{"compound": "fcc Rh(111) / 1 atomic plane of rock-salt TiN(001) / fcc Rh(111) junction", "system": "bottom layer first, near-coincidence cell with 16, 11 and 16 surface unit cells, strain no more than 1.6%, twist angles between neighbouring crystals' close-packed directions θ1 = 4°, θ2 = 4°, leads mutually twinned", "method": "r²SCAN", "remark": "an idealized interface", "d between underlying rhodium and TiN [angstrom]": 2.31, "shortest Rh–N interatomic distance at the lower Rh/TiN interface [angstrom]": 2.21, "shortest Rh–Ti interatomic distance at the lower Rh/TiN interface [angstrom]": 2.44}